Computed values

Within HSE06 on r2SCAN geometries, an O atom (bonded to 1 In and 3 Zn; 2.89 Å from the defect) at interstitial H (charge -1; as a hydroxyl; nearest metals Ga at 2.4 Å, In at 2.5 Å, Zn at 2.6 Å, In at 2.7 Å and Zn at 2.7 Å) in a-InGaZnO4 obtained at a quenching rate of 270 K ps⁻¹ (remark: such values missed their lab check; a learned potential made the glass; it may ionize in a larger cell; metals trap two of the electrons, and in HSE06 such forms are almost never as stable as charge +1; includes a lasting rearrangement of the glass) is found to have a quadrupole coupling C_Q of ¹⁷O of 2.22 MHz.